Computed values

gas-phase protolysis Rh(EtCp)(CO)2 + CH<sub>3</sub>OH → Rh(CH<sub>3</sub>O)(CO)<sub>2</sub> + EtCpH, EtCpH: 1-ethylcyclopentadiene; ωB97X-D3(BJ); interatomic distance R(Rh-O) of the newly created bond in the first product 1.88 Å; first-product Mayer bond order for the newly created Rh–O bond 0.69; q_Rh (Hirshfeld, product 1) 0.31 e; new H–C bond length in the second product 1.11 Å; H-C Mayer BO (bond formed, product 2) 0.92